First-principles data

1. amorphous InGaZnO4 (cooled at 3 K/ps), Ga atom (neighbours O at 1.87, 1.88, 1.89, 1.96 and 1.98 Å; nearest metal Zn at 2.82 Å; 4.97 Å from the defect) at an O vacancy (charge +1; the missing O was bonded to 2 Ga and 2 Zn; nearest metals Ga at 1.8 Å, Zn at 2.0 Å, Zn at 2.3 Å, Ga at 2.4 Å and Ga at 3.6 Å): r2SCAN (remark: a learned potential made the glass; this form is never the stable one in HSE06) atomic s spin population ρ_s in the PAW sphere 0.003 electrons, p component of the local spin magnetization in the PAW sphere 0.004 electrons, on-site d spin population (PAW sphere) 0.002 electrons